Simulation summary

Calculations on surface-bound HCHO on aluminum-terminated NiAl(100) with detailed balance with unit sticking on RPBE//rev-vdW-DF2 (remark: the same calculation in rev-vdW-DF2 missed its lab check on binding energies) yield a lg(k<sub>des</sub>/s⁻¹) at T = 200 °C of -3.5, a lg(k<sub>des</sub>/s⁻¹) at T = 300 °C of 0.1 and a lg(k<sub>des</sub>/s⁻¹) at T = 400 °C of 2.6.

Calculations on SiH<sub>2</sub>I<sub>2</sub> on Si/Ti-terminated Ti<sub>5</sub>Si<sub>3</sub>(0001) with detailed balance with unit sticking on rev-vdW-DF2 (remark: this method missed its lab check on binding energies; the program warned about an electronic state; an adsorbate has partly split; some starts fell apart, so it may be short-lived) yield a lg(k<sub>des</sub>/s⁻¹) at T = 200 °C of -16.0, a lg(k<sub>des</sub>/s⁻¹) at T = 300 °C of -10.3 and a lg(k<sub>des</sub>/s⁻¹) at T = 400 °C of -6.3.